DFT results

amorphous InGaZnO4 of low density (5.24 g/cm³), O atom (bonded to 2 In and 2 Zn; 2.65 Å from the defect) at interstitial H (charge -1; as H on metal; nearest metals In at 1.8 Å, Zn at 2.0 Å, Zn at 2.4 Å, Zn at 2.5 Å and In at 3.2 Å) by HSE06 on r2SCAN geometries (remark: such values missed their lab check; a learned potential made the glass; usually not the lowest form at this charge) → quadrupole coupling C_Q of ¹⁷O -2.05 MHz
a-InGaZnO (In:Ga:Zn = 1:3:2), O atom (bonded to 2 Ga and 1 Zn at 1.85 to 1.94 Å) (the higher in coupling of 2 such), defect-free quenched configuration #1 by HSE06 on r2SCAN geometries (remark: such values missed their lab check; a learned potential made the glass) → quadrupole coupling C_Q of ¹⁷O 6.09 MHz
a-InGaZnO (In:Ga:Zn = 1:3:6), O atom (bonded to 1 Ga and 2 Zn; 3.15 Å from the defect) at an O vacancy (charge +2; the missing O was bonded to 2 Ga and 2 Zn; nearest metals Zn at 2.4 Å, Ga at 2.4 Å, Zn at 2.5 Å, Ga at 3.0 Å and Zn at 3.1 Å) by HSE06 on r2SCAN geometries (remark: such values missed their lab check; a learned potential made the glass) → quadrupole coupling C_Q of ¹⁷O 6.21 MHz
a-InGaZnO (In:Ga:Zn = 10:1:1), O atom (bonded to 3 In and 1 Ga; 2.67 Å from the defect) at interstitial H (charge +1; as a hydroxyl; nearest metals In at 2.5 Å, In at 2.7 Å, Ga at 2.7 Å, In at 2.8 Å and In at 2.9 Å) by LAK on r2SCAN geometries (remark: such values missed their lab check; a learned potential made the glass; includes a lasting rearrangement of the glass) → quadrupole coupling C_Q of ¹⁷O -1.91 MHz